Computed values

We ran HSE06 ΔSCF on r2SCAN+rVV10 geometries on a surface Ga atom (bonded to 5 O, and to Cl of the adsorbate; 1.8 Å below the adsorbate-free surface's top heavy atom) beside reacted SiMe3Cl (split into C3H9Si (on O) and Cl (on Ga)) on hydroxylated β-Ga2O3(010), with 5.8 terminal OH and 5.8 bridging OH per nm² (coverage 0.73 per nm²) (remark: its lab check passed, but had no case like this; its calibration, in a metal, may not carry over; other products may be lower) and found that its Ga 2p3/2 core-level binding energy (CLBE, from the surface's pre-adsorption vacuum level, aligned to one measured peak) is 1122.68 eV.